Computed values

InPSe3S (P1), electrons by HSE06 + SOC => maximum PF/τ at room temperature with a Seebeck coefficient of at least 100 μV/K in magnitude 4.3 ×10¹⁰ W/(m K² s), maximum PF/τ at 600 K with a Seebeck coefficient of at least 100 μV/K in magnitude 16 ×10¹⁰ W/(m K² s)